Within SevenNet-l3i5 (machine-learned potential), Pd2Ni2GeSi3 (Pm) is found to have a GH of 34.57 GPa, an E_VRH of 96.30 GPa, a ν_VRH of 0.393, a polycrystalline longitudinal sound velocity of 5.219 km/s, a transverse elastic wave velocity in the polycrystal of 2.193 km/s and a Debye temperature ΘD from the average sound velocity of 305.9 K. Within MACE-MPA-0 (machine-learned potential), Mg2CuZnO4 (Amm2) is found to have a GH of 27.26 GPa, an E_VRH of 75.38 GPa, a ν_VRH of 0.382, a polycrystalline longitudinal sound velocity of 6.032 km/s, a transverse elastic wave velocity in the polycrystal of 2.632 km/s and a Debye temperature ΘD from the average sound velocity of 378.9 K. ZrSi (Fm-3m) (on the lattice of ZrAs) was studied in SevenNet-l3i5 (machine-learned potential), where its GH equals 37.78 GPa, its E_VRH equals 102.1 GPa, its single-crystal elastic constant C11 equals 245.7 GPa, its single-crystal elastic constant C12 equals 49.49 GPa and its single-crystal elastic constant C44 equals 17.37 GPa. MgCoTi2O6 (R3) was studied in rigid-ion Morse (force field), where its GH equals 75.47 GPa, its E_VRH equals 195.8 GPa, its single-crystal elastic constant C11 equals 319.9 GPa, its single-crystal elastic constant C12 equals 125.8 GPa, its single-crystal elastic constant C13 equals 77.53 GPa and its single-crystal elastic constant C33 equals 261.7 GPa. Within PET-OMat-S (machine-learned potential), Ge3SSeTe (P3m1) is found to have a GH of 18.96 GPa, an E_VRH of 48.00 GPa, a single-crystal elastic constant C11 of 78.19 GPa, a single-crystal elastic constant C12 of 24.61 GPa, a single-crystal elastic constant C13 of 25.21 GPa and a single-crystal elastic constant C33 of 32.04 GPa. Within r2SCAN, Li2CdSiS4 (I-4) is found to have a GH of 19.08 GPa, an E_VRH of 49.94 GPa, a single-crystal elastic constant C11 of 60.91 GPa, a single-crystal elastic constant C12 of 28.99 GPa and a single-crystal elastic constant C13 of 38.16 GPa. Within MACE-MPA-0 (machine-learned potential), Mg2CdCo3O6 (R3) (remark: not the ground state) is found to have a GH of 38.91 GPa, an E_VRH of 106.0 GPa, a single-crystal elastic constant C11 of 184.8 GPa, a single-crystal elastic constant C12 of 111.3 GPa, a single-crystal elastic constant C13 of 90.92 GPa and a single-crystal elastic constant C33 of 198.2 GPa. HfTaNbC3 (P-3m1) (P-3m1 configuration, 33% heteroatomic pairs) was studied in PET-OMat-S (machine-learned potential), where its GH equals 179.2 GPa, its E_VRH equals 441.6 GPa, its maximum zone-centre vibrational frequency of the computational cell equals 684.6 cm^-1 and its energy relative to the P3m1 ordering equals 3.505 meV atom⁻¹. Within PET-OMat-S (machine-learned potential), Hg2Zn3S2Se3 (R3m) is found to have a GH of 21.63 GPa, an E_VRH of 57.05 GPa, a ν_VRH of 0.319, a polycrystalline longitudinal sound velocity of 3.686 km/s, a transverse elastic wave velocity in the polycrystal of 1.900 km/s and a Debye temperature ΘD from the average sound velocity of 216.9 K. Within EAM (force field), Fe6PtNi5 (P4/mmm) is found to have a GH of 45.12 GPa, an E_VRH of 122.3 GPa, a single-crystal elastic constant C11 of 243.8 GPa, a single-crystal elastic constant C12 of 63.01 GPa, a single-crystal elastic constant C13 of 135.1 GPa and a single-crystal elastic constant C33 of 140.1 GPa. Ru2CoNi (P-6m2) was studied in SevenNet-0 (machine-learned potential), where its GH equals 55.02 GPa, its E_VRH equals 153.1 GPa, its single-crystal elastic constant C11 equals 303.8 GPa, its single-crystal elastic constant C12 equals 230.5 GPa, its single-crystal elastic constant C13 equals 157.3 GPa and its single-crystal elastic constant C33 equals 405.1 GPa. La2GeCl2 (R-3m) was studied in MACE-MPA-0+D3(BJ) (machine-learned potential), where its GH equals 13.57 GPa, its E_VRH equals 35.42 GPa, its single-crystal elastic constant C11 equals 70.04 GPa, its single-crystal elastic constant C12 equals 28.16 GPa, its single-crystal elastic constant C13 equals 16.04 GPa and its single-crystal elastic constant C33 equals 34.21 GPa. TiSnSi2O8 (P-4m2) was studied in rigid-ion Morse (force field), where its GH equals 25.99 GPa, its E_VRH equals 71.91 GPa, its single-crystal elastic constant C11 equals 151.2 GPa, its single-crystal elastic constant C12 equals 62.30 GPa, its single-crystal elastic constant C13 equals 93.12 GPa and its single-crystal elastic constant C33 equals 125.0 GPa. Al4As3Sb (Amm2) (in the Ga4As3Sb lattice) was studied in PBEsol, where its GH equals 36.02 GPa, its E_VRH equals 92.21 GPa, its ν_VRH equals 0.280, its polycrystalline longitudinal sound velocity equals 5.493 km/s and its transverse elastic wave velocity in the polycrystal equals 3.037 km/s. Within PET-MAD-S 1.6 (machine-learned potential), In2Ga3AlN6 (P3m1) is found to have a GH of 84.55 GPa, an E_VRH of 218.2 GPa, a single-crystal elastic constant C11 of 293.8 GPa, a single-crystal elastic constant C12 of 119.7 GPa, a single-crystal elastic constant C13 of 97.42 GPa and a single-crystal elastic constant C33 of 345.4 GPa. Within MACE-MPA-0 (machine-learned potential), wurtzite SiGe is found to have a GH of 46.43 GPa, an E_VRH of 116.0 GPa and an energy relative to the Pmc21 phase of 14.52 meV atom⁻¹.